## tetragonal (P42/nmc) Hf0.5Zr0.5O2 with Sr on 3.12% of the cation sites and compensating vacancies on 1.56% of the O sites, stress-free, one quasi-random Zr16Hf15SrO63 cell
DFT (LDA) results
remark: the same calculation in r2SCAN+rVV10 missed its lab check; the tetragonal cell is distorted, and is tetragonal only on average
ΔE vs. Pca2_1: 24.7 meV per formula unit

## gas-phase dissociation HfMeF2 → HfMeF + F
CCSD(T)//ωB97X-D3(BJ) results
remark: not checked against measurements; the spin-orbit correction may lower a closed shell slightly too much
0 K bond dissociation energy: 6.68 eV

## perovskite-phase SrTiO3 with Ca occupying 4 of the Sr sites in 8 formula units, one quasi-random cell, (001) film at -3% biaxial strain, space group P42mc, pseudocubic axes a ≤ b, single domain at 0 K and fixed strain
r2SCAN+rVV10 with PBEsol's Born charges and ε∞ results
remark: this method missed its lab check; the perovskite cell's tilts and polarity may come from its cation order; for one orientation of the dopants; the cell is polar, so this may be a frozen ferroelectric's response; omits the quantum motion that keeps real SrTiO3 non-polar
avg. static dielectric constant κ: 40.2
static dielectric constant ε_s normal to the film plane: 27.8
static dielectric constant along a: 46.5
static κ along the b axis: 46.5
static permittivity parallel to the c axis: 27.8

## ZnO (P63mc) with Ge on 2.78% of the Zn sites (1.2×10²¹ cm⁻³), periodic array of neutral dopants, at the undoped r2SCAN lattice, no spin-orbit coupling
LAK on r2SCAN geometries results
remark: the same calculation in HSE06 missed its lab check; the Fermi level is uncertain
Fermi energy referenced to the VBM: 2.928 eV
absorption-edge blueshift: 1.675 eV

## gas-phase dissociation Si(vinyl)Cl2⁺ → Si(vinyl)Cl⁺ + Cl
ωB97M-V//ωB97X-D3(BJ) results
remark: not checked against measurements
0 K dissociation energy: 4.69 eV

## amorphous oxide with a metal composition of In:Ga:Zn = 1:1:4, O atom (neighbours Zn at 1.96 Å (which has 4 O), Zn at 1.97 Å (4 O), Zn at 2.01 Å (4 O), In at 2.22 Å (6 O)), defect-free, quenched sample 1
LAK ΔSCF on r2SCAN geometries results
remark: not checked against measurements; a learned potential made the glass
ΔBE(O 1s) relative to the O mean in the defect-free film: -0.33 eV

## gas-phase dissociative ionization e⁻ + GeCl3(dmae) → GeCl2(dmae) + Cl⁺ + 2 e⁻, dmae: 2-dimethylaminoethoxo
r2SCAN-D4//ωB97X-D3(BJ) results
remark: not checked against measurements
thermochemical threshold E_th(0 K): 16.48 eV

## gaseous Te(iPr)F⁺, doublet, cation of: fluoro(isopropyl)tellurium
ωB97X-D3(BJ) results
net atomic charge of tellurium in the Hirshfeld scheme: 0.87 e
net charge on the isopropyl ligand from Hirshfeld population analysis: 0.25 e
net atomic charge of fluorine in the Hirshfeld scheme: -0.12 e
Hirshfeld spin population ρ_spin(Te): 0.86
Hirshfeld spin population on the isopropyl ligand: 0.07
Hirshfeld spin population ρ_spin(F): 0.07

## Si2=N• dangling bond near the Si3N4/Si(001) interface, 1.6 Å into the amorphous Si3N4 from interface 1, total charge 0, reaction: N-H → bare N + H on a nearby anion
RPBE + transition-state theory with a kT/h prefactor results
remark: one path at one site in one model; not checked against measurements
log10 of the zero-point-energy-corrected forward reaction frequency in Hz (s⁻¹) at 125 °C: -0.1
log10 of the zero-point-energy-corrected forward reaction frequency in Hz (s⁻¹) at 400 °C: 5.5

## a-Si3N4 with 4.3 NH2/nm² and 4.3 NH/nm², (3-aminopropyl)triethoxysilane adsorbed, 1.16 nm² cell, gas at 10 Pa
transition-state theory on ωB97M-V//r2SCAN+rVV10 results
remark: not checked against measurements; crowded by its periodic images; one patch of a glass that a learned potential made; the slab has a lower form
lg θ_eq for molecular adsorption at 250 °C, with no reactions considered: -3.9

## bixbyite In2O3, Al_{In}-N_{O} pair, charge +1, on the In site with 6 O at 2.13 to 2.23 Å
DFT-r2SCAN results
remark: such values missed their lab check
O 1s binding energy shift relative to defect-free bulk in the initial-state approximation (single atom 3.9 Å from the defect centre): 0.17 eV
O 1s binding energy shift relative to defect-free bulk in the initial-state approximation (single atom 4.4 Å from the defect centre): 0.66 eV
O 1s binding energy shift relative to defect-free bulk in the initial-state approximation (single atom 4.6 Å from the defect centre): 0.57 eV

## reaction Ta(NH3)* → Ta* + NH3* on N-terminated ε-TaN(10-11)
harmonic transition-state theory on optB88-vdW//rev-vdW-DF2 results
remark: the same calculation in rev-vdW-DF2 missed its lab check on barriers
log10 k_f(200 °C) in s⁻¹: 0.7
log10 k_f(300 °C) in s⁻¹: 2.6
log10 k_f(400 °C) in s⁻¹: 4.0
log10 of the site-normalized backward rate constant in s⁻¹ at unit coverages, 300 °C: 2.9